Computed values

Compound, Symmetry, System, Theory, Result
rhombohedral Sc4Zr3O12, R3, temperature: 300, r2SCAN, c-axis κ_lat at 300 K from first-principles Boltzmann transport (r²SCAN) 4.22 W m-1 K-1
monoclinic TiNb2C3, C2/m, gap: HSE06, "r2SCAN, with independent particles", thickness for OD 3 at 193 nm 42 nm; film refractive index at 193 nm 2.07; extinction coefficient k of the film at 193 nm 2.48